Within PBEsol, GeN<sub>8</sub>Si<sub>4</sub>Ti (No. 216) is found to have a calculated bandgap of 3.04 eV. Within PET-OMAD-S (machine-learned potential), W5MoN6 (Imm2) (remark: without LO-TO splitting) is found to have an ω<sub>max</sub>(Γ) of 526 cm-1. MnPTe<sub>3</sub> (No. 12) was studied in rev-vdW-DF2, where its V/N equals 26.2 Å^3/atom. Within PBEsol, AsGa<sub>7</sub>P<sub>6</sub> (No. 8) is found to have a B<sub>0</sub> of 83 GPa. NiZnZr<sub>6</sub> (No. 200) was studied in PET-OMat-S (machine-learned potential), where its wavenumber of the lowest-lying optical phonon at the Brillouin zone centre (negative if imaginary) equals 74.60 cm-1. A two-dimensional (2D) nanosheet of cadmium iodide (+3% biaxial strain in its plane) was studied in r2SCAN, where its wavenumber of the lowest-lying optical phonon at the Brillouin zone centre (negative if imaginary) equals 48.63 cm-1. GaIn<sub>2</sub>Sb<sub>3</sub> (No. 164) was studied in SCAN, where its DOS near E<sub>F</sub> (about ±0.2 eV) equals 0.576 states/eV per atom. Within PBEsol, WTiO4 (Cmmm) (-1.5% biaxial strain in the (100) plane) is found to have a V/N of 10.5 Å^3/atom.